{"compound": "amorphous InGaZnO_x (In/Ga/Zn molar ratio 1/3/6)", "system": "In atom (bonded to 5 O and 1 H; to 5 O without the defect; 2.23 Å from the defect) at interstitial H (charge -1; as H on metal; nearest metals Zn at 1.6 Å, In at 2.2 Å, Zn at 2.6 Å, Ga at 2.7 Å and Ga at 3.1 Å)", "method": "HSE06 on r2SCAN geometries", "remark": "such values missed their lab check, which had only other elements; a learned potential made the glass; usually not the lowest form at this charge; includes a lasting rearrangement of the glass", "QCC C_Q for In-115 [MHz]": 183}
{"compound": "amorphous InGaZnO_x (In/Ga/Zn molar ratio 5/1/3)", "system": "O atom (bonded to 4 In; 2.73 Å from the defect) at an O vacancy holding one H (charge -1; as H on metal; the missing O was bonded to 3 In and 1 Zn; nearest metals In at 1.6 Å, In at 2.0 Å, Zn at 2.1 Å, In at 2.7 Å and In at 3.4 Å)", "method": "r²SCAN", "remark": "not checked against measurements; a learned potential made the glass; it may ionize in a larger cell; metals trap two of the electrons, and in HSE06 such forms are almost never as stable as charge +1; without the cell's charged background, about 0.2 eV higher per unit of positive charge; with the core hole its sign may differ", "O 1s binding energy shift in the initial-state approximation, relative to the O mean in the pristine film [eV]": 0.17, "initial-state chemical shift of the O 1s XPS binding energy from the same atom's defect-free value [eV]": -0.07}
{"compound": "β-Ga2O3 (C2/m) with Se on 5.56% of the O sites (3.2×10²¹ cm⁻³)", "system": "periodic array of neutral dopants, site beside 3 Ga (1 of them tetrahedral), at the undoped r2SCAN lattice, no spin-orbit coupling", "method": "LAK on r2SCAN geometries", "remark": "not checked against measurements; the valence band edge is ill-defined", "computed mean energy of the third-lowest impurity band in the gap (above the valence band edge) [eV]": 0.97, "computed bottom of the third-lowest impurity band in the gap (above the valence band edge) [eV]": 0.81, "computed top of the third-lowest impurity band in the gap (above the valence band edge) [eV]": 1.22, "filling of the third-lowest impurity band in the gap [%]": 100, "share on Se of the third-lowest impurity band in the gap [%]": 39, "share on Se's neighbors of the third-lowest impurity band in the gap [%]": 8}
{"compound": "bare (101) surface of anatase TiO2", "system": "C atom (bonded to H and 2 C) of intact adsorbed acetylacetone (enol), coverage 0.86 × 10¹⁴ cm⁻²", "method": "HSE06 ΔSCF on r2SCAN+rVV10 geometries", "C 1s BE (vs. E_vac of the adsorbate-free surface, one-point calibration to experiment) [eV]": 290.52}
{"compound": "gaseous SbCl2I", "system": "name: dichloroiodoantimony", "method": "binary-encounter-Bethe (BEB) theory on Hartree-Fock orbitals with an ωB97M-V threshold", "remark": "this method missed its lab check", "maximum total ionisation cross section by electron impact [Å²]": 15.2}
{"compound": "gaseous GeMe3(dmp)", "system": "name: (3-dimethylaminopropyl)trimethylgermane", "method": "binary-encounter-Bethe (BEB) theory on G0W0 levels//ωB97X-D3(BJ)", "remark": "not checked against measurements", "electron-impact ionisation rate coefficient for Maxwellian electrons at kT = 2 eV [m³/s]": 8.2e-16, "electron-impact ionisation rate coefficient for Maxwellian electrons at kT = 3 eV [m³/s]": 6.5e-15, "electron-impact ionisation rate coefficient for Maxwellian electrons at kT = 5 eV [m³/s]": 4.2e-14, "electron-impact ionisation rate coefficient for Maxwellian electrons at kT = 10 eV [m³/s]": 2.2e-13}
{"compound": "triniobium aluminide", "space_group": "Pm-3n", "system": "isolated 1.76 nm thick (100) slab, 13 atomic planes, Al/Nb termination top and bottom", "method": "r²SCAN", "remark": "magnetic here, unlike the bulk, perhaps spuriously", "relaxed interlayer distance between layers 1 and 2 from the top [Å]": 1.059, "relaxed interlayer distance between layers 2 and 3 from the top [Å]": 1.414, "relaxed interlayer distance between layers 3 and 4 from the top [Å]": 1.308}
{"compound": "gaseous LaH(OiPr)2", "system": "name: hydridodiisopropoxolanthanum", "method": "r2SCAN-D4//ωB97X-D3(BJ)", "remark": "not checked against measurements", "vertical ionization energy [eV]": 7.62, "adiabatic IE with rearrangement upon ionization [eV]": 6.60, "EA_vert [eV]": 0.55, "electron affinity (adiabatic) [eV]": 0.61, "negative-ion vertical detachment energy [eV]": 0.70}
{"compound": "wurtzite gallium nitride", "space_group": "P6_3mc", "system": "aluminum replacing gallium adjacent to manganese replacing gallium, charge -1, spin 5/2, about C1 symmetry, nucleus: Al with 4 N at 1.85 to 1.91 Å, part of the defect, 3.18 Å from the atom with the most spin", "method": "PBEsol on HSE06 geometries", "e²qQ/h of ²⁷Al [MHz]": -3.70, "local spin population from Voronoi analysis [electrons]": 0.016}
{"compound": "CH3CH2O adsorbed on Ru(0001) precovered with 2.9 tmm per nm²", "system": "1.02 nm² cell, tmm: trimethylenemethane", "method": "rev-vdW-DF2", "q_ads (Bader) [e]": -0.53, "change in surface work function after adsorption [eV]": -0.13, "maximum harmonic vibrational wavenumber of the adsorbate [1/cm]": 3022}
{"compound": "acid hydrolysis of the Sc–N bond in the ScN cluster model Sc(OH)2(H2O)-NHSc(OH)2(H2O) by aqueous H3O⁺", "system": "microsolvated by 3 additional H2O, c(etchant) = 1 mol/L, bond hydrolysis", "method": "PBE0-D3(BJ)/SMD//B3LYP-D4", "remark": "this method missed its lab check; the change with temperature is unreliable; the metal has fewer neighbors than in many solids, so may react far more easily than its film; the metal may hold too few waters; ωB97M-V's barriers on metals are below measured ones; forms with a further bridge, which can be much lower, were left out", "decadic logarithm of the Eyring–Polanyi rate per bond in s⁻¹ at 80 °C with etchant at 1 mol dm⁻³": 5.4, "decadic logarithm of the Eyring–Polanyi rate per bond in s⁻¹ at 160 °C with etchant at 1 mol dm⁻³": 6.6}
{"compound": "reaction Co(Me-amd)2* → Co(CH3NC(CH2)NCH3)(Me-amd)* + H* on Si-terminated CoSi2(111) precovered with 5.4 CH3 per nm²", "system": "1.49 nm² cell, Me-amd: N,N'-dimethylacetamidinate", "method": "rev-vdW-DF2", "remark": "this method missed its lab check on clean surfaces' barriers; the surface itself rearranges; an adsorbed state may be short-lived", "activation energy (Ea) relative to the adsorbed reactant state [eV]": 1.35}
{"compound": "a bilayer of WSSe (S-W-Se from the bottom) on WSSe (Se-W-S from the bottom) in AbA BcB stacking", "system": "at +4% biaxial strain, sites lettered from the bottom, anions in capitals", "method": "LDA", "remark": "not checked against measurements", "interlayer distance between facing atomic planes [Å]": 2.836, "dipole potential step (upper vacuum relative to lower vacuum) [mV]": -109.0, "wavenumber of the rigid-layer shear mode [1/cm]": 18.8, "interlayer breathing mode of rigid layers [1/cm]": 30.0, "VB1–VB2 splitting at K [meV]": 119, "difference in mean electrostatic potential at the atomic sites (upper layer minus lower) [mV]": -109.4}
{"compound": "wurtzite aluminum nitride", "system": "calcium replacing aluminum adjacent to calcium replacing aluminum, charge 0, spin 1, about C1 symmetry, nucleus: Al with 4 N at 1.86 to 1.90 Å, 3.81 Å from the atom with the most spin", "method": "r2SCAN on HSE06 geometries", "e²qQ/h of ²⁷Al [MHz]": 5.41, "local spin population from Voronoi analysis [electrons]": -0.005}
{"compound": "pristine (-111) facet of m-HfO2", "system": "O atom (bonded to H and O, and to Hf of the surface; donating an H bond to O) of intact adsorbed H2O2, coverage 0.76 × 10¹⁴ cm⁻²", "method": "r2SCAN ΔSCF on r2SCAN+rVV10 geometries", "remark": "not checked against measurements; at best metastable, as a reacted form is lower; less sure, as electrons probably drifted into a level that the hole pulls down", "O 1s XPS chemical shift vs. O bonded to both H and O in the free H2O2 molecule [eV]": -2.57, "O 1s final-state shift referenced to the O bonded to O and H in H2O2(g) [eV]": -2.73}
{"compound": "F/NH-terminated β-Si3N4(0001) (6.0 F/nm², 6.0 NH/nm²)", "system": "etch step (*N)2SiF2 + CH3F(g) → (*N)SiF3 + *N(CH3) (CH3F breaking the Si-N back bond; once the site has reacted with 1 HF; the site also has a dative bond to *NH2), 1.50 nm² supercell", "method": "HSE06-D3(BJ)//r2SCAN+rVV10", "remark": "one edge is a state of the slab's back", "computed HOMO–LUMO gap of the thin slab before the step, including surface states [eV]": 5.00, "highest occupied level of the slab relative to the vacuum level before reaction [eV]": -7.13, "vacuum-aligned LUMO level of the starting slab [eV]": -2.13, "computed gap between the highest occupied and lowest unoccupied levels of the thin slab at the TS, including surface states [eV]": 2.55, "computed E_gap (thin slab, incl. surface states, products adsorbed) [eV]": 4.99}